DFT results

Q: What does rev-vdW-DF2 give for the band of the scissor of NH2 bonded to Si (one mode per cell) at the reacting site after the step N-H* + HfCl4 → N-HfCl3* + HCl on β-Si₃N₄(0001) covered with NH₂ (6.0 nm⁻²) and NH (6.0 nm⁻²) (1.5 nm² cell) (remark: not checked against measurements; the product may have lower forms)?
A: The infrared intensity (per cell, field normal to the surface) is 19 km/mol.

Task: estimate the rev-vdW-DF2 result for the band of the skeletal bend at CH bonded to two C and Hf (the lower in wavenumber of 2 such; 4 modes per cell) at the reacting site after the step O-H* + HfCp2Cl2 → O-Hf(C5H5)2Cl* + HCl on α-cristobalite SiO2(101) with 4.9 single silanols per nm² (1.6 nm² cell) (remark: not checked against measurements; the product may have lower forms).
Answer: infrared intensity (per cell, field normal to the surface) 0.4 km/mol